compound	space group	system	functional	remark	calculated band gap [eV]
Na4TeO5	I4	+1% (110) biaxial strain, out-of-plane dimension fixed	TPSSh	-	3.0
lutetium gallium aluminum nitride (Lu3Ga2Al2N7)	R3m	-	DFT-HSE06	-	1.5
Ge8S5SeTe2	P2/m	-	DFT-HSE06	-	0.0
intermetallic CuInSn	Fmm2	-	DFT-r2SCAN	-	0.0
SrNbSe3	Pm-3m	-	DFT-HSE06	-	0.0
Ag3TeO3F3	R3	-	DFT-r2SCAN	doubtful	0.5
zinc indium nitride (ZnInN)	P4/nmm	-	DFT-HSE06	-	0.0
intermetallic Ni7PtSn8	P-3m1	-	DFT-HSE06	-	0.0
intermetallic Co3Ga	Cmcm	in the ferromagnetic phase	DFT (LDA)	-	0.0
Ba2SrAl2SnO9	P-3m1	+2.25% (0001) biaxial strain, out-of-plane dimension fixed	DFT-PBEsol	-	0.0
magnesium copper gallium selenide (Mg2CuGaSe4)	C2	-	DFT-HSE06	-	2.2
SnGe4C	Cm	-	DFT-HSE06	-	0.0